DFT results

[ωB97X-D3(BJ)] activated complex through which GeCl(CH3)3 and Al(CH3)3 exchange ligands in the gas phase to form Ge(CH3)4 and Al(CH3)2Cl, on the singlet potential energy surface: Ge···Cl separation in the bond undergoing cleavage = 2.58 Å, Mayer bond order (MBO) of the Ge–Cl bond being broken = 0.42, Al···C separation in the bond undergoing cleavage = 2.05 Å, Mayer bond order (MBO) of the Al–C bond being broken = 0.74, r_Ge–C (forming bond) = 2.62 Å, Mayer bond order between the bond-forming Ge and C atoms = 0.32